DFT results

* LaIrAs (I41md), (100)-plane biaxial strain: +1%: PET-MAD-S 1.6 (machine-learned potential) elastic strain energy 1.889 meV/atom, mean in-plane normal stress in the tension-positive convention 1.375 GPa
* CaGa2S2Se2 (Cccm): r2SCAN+rVV10 ΔHf -1.27 eV/atom
* CdHg2STe2 (P3m1): PET-OMat-S (machine-learned potential) Hill-averaged shear modulus GH 13.77 GPa, aggregate Young's modulus Y (VRH) 36.83 GPa, C11 59.62 GPa, C12 27.43 GPa, C13 25.05 GPa, C33 64.75 GPa
* CdZnSi2Sb3P (P1): SevenNet-l3i5 (machine-learned potential) ΔHf -0.02 eV/atom
* In4SnPb3 (C222): HSE06 V/N 28.6 Å³/atom
* Sr9P5N (Cm): LDA (remark: doubtful: it includes the strain energy of another functional's geometry) ΔH_mix relative to Sr3N2 (C2/m) and Sr3P2 (C2/m) 44.22 meV/atom
* MgCdZn2S4 (I-42m): r2SCAN+rVV10 (remark: doubtful: it includes the strain energy of another functional's geometry) ΔHf -1.13 eV/atom
* RbNiSe2 (I-4m2): PBEsol C13 24.58 GPa, C33 37.21 GPa, C44 23.70 GPa, polycrystalline Poisson's ratio ν (Hill average) 0.238, longitudinal wave velocity of the polycrystalline aggregate 3.561 km/s, transverse wave speed cT in a polycrystalline solid 2.089 km/s
* HfTi2Ga (P4/mmm): LDA V/N 16.3 Å³/atom
* Sr3InO (Pm-3m): SevenNet-0 (machine-learned potential) Hill-averaged shear modulus GH 23.18 GPa, aggregate Young's modulus Y (VRH) 59.84 GPa, C11 71.66 GPa, C12 35.63 GPa, C44 27.44 GPa, polycrystalline Poisson's ratio ν (Hill average) 0.291
* Ba2OTe (P4/nmm): HSE06 calculated Eg (direct) 2.661 eV; vs measured: optical gap 3.0 eV (approximate value)
* HfPt2Ni (P4/mmm): PBEsol+DMFT maximum dynamically screened moment of a d shell in the paramagnetic state 0.029 μ_B, largest instantaneous d-shell magnetic moment 1.006 μ_B, mass enhancement m*/m 1.164
* VTaMoRu (P4mm): r2SCAN ρλ perpendicular to the c-axis 16.27 10⁻¹⁶ Ω m², out-of-plane (c-axis) ρλ product 14.99 10⁻¹⁶ Ω m²
* BaAl2AuZn (I4mm): HISS electronic density of states near the Fermi level (within about 0.2 eV) 0.423 states/eV per atom
* NbPd2Al (P4/mmm), 6 GPa: r2SCAN V/N 14.6 Å³/atom
* CsCl-type RuAl, sheared by +3% between the [001] and [110] axes: PBEsol+DMFT maximum dynamically screened moment of a d shell in the paramagnetic state 0.149 μ_B, largest instantaneous d-shell magnetic moment 1.406 μ_B, mass enhancement m*/m 1.202
* InGaZnO4 (R3m): r2SCAN+D4 V/N 11.6 Å³/atom
* WMo2Se2Te4 (P3m1), (0001) biaxial strain, ε∥ = +2%, ε⊥ = 0: HISS calculated band gap Eg 0.60 eV
* Zn2HfO4 (C2/m), +1% biaxial strain in the (010) plane: r2SCAN lowest zone-center optical phonon frequency (negative if imaginary) 85.56 1/cm
* BeMn3Se4 (R3m): AM05 (remark: not the ground state) electronic density of states near the Fermi level (within about 0.2 eV) 0.286 states/eV per atom, spin polarisation of the electronic states near the Fermi level -77.64 %, max. atomic spin moment ms 4.337 μ_B
* Ag2BiSbSe4 (P2/m): rev-vdW-DF2 (remark: without LO-TO splitting) highest Γ-point phonon frequency 152 1/cm
* SrCd2F6 (P-31m): PET-MAD-S 1.6+D3(BJ) (machine-learned potential) C44 31.38 GPa, polycrystalline Poisson's ratio ν (Hill average) 0.377, longitudinal wave velocity of the polycrystalline aggregate 4.116 km/s, transverse wave speed cT in a polycrystalline solid 1.832 km/s, Debye temperature from elastic wave velocities 241.8 K
* AgHf2Ti (P4/mmm): MACE-MPA-0 (machine-learned potential) Hill-averaged shear modulus GH 41.41 GPa, aggregate Young's modulus Y (VRH) 110.9 GPa, C11 186.5 GPa, C12 56.26 GPa, C13 101.7 GPa, C33 141.4 GPa
* ZnCd2 (Fm-3m): r2SCAN crystal density 7.484 g/cm3, mean nearest-neighbour (NN) spacing 2.755 Å, a-axis length 6.362 Å, Cd-site bond length averaged over the 4 nearest neighbours 2.755 Å
* Pb2MgSnSe4 (P2/m): PBEsol V/N 25.9 Å³/atom
* Pt4AgTiCu4 (Pmmm), 5 GPa: PET-OMat-S (machine-learned potential) lowest zone-center optical phonon frequency (negative if imaginary) 40.84 1/cm
* Hf2NbN3 (Immm): PET-MAD-S 1.6 (machine-learned potential) (remark: without LO-TO splitting) highest Γ-point phonon frequency 528 1/cm
* ordered ZnS0.5Se0.5 (R3m): optPBE-vdW V/N 22.1 Å³/atom
* BaCa2P2 (P-3m1), under uniaxial strain of -1.5% in the [11-20] direction: HSE06 calculated band gap Eg 2.20 eV
* CsSrInI6 (P312): r2SCAN+D3(BJ) (remark: doubtful) hole conductivity effective mass (directional harmonic mean) 6.354 m_e
* Li2LaAgI6 (P-3m1): HSE06 (remark: doubtful) hole conductivity effective mass (directional harmonic mean) 1.780 m_e
* TeO2 (C2/c): rev-vdW-DF2 calculated band gap Eg 2.19 eV; vs measured: TeO2 (P41212): optical gap 3.5 eV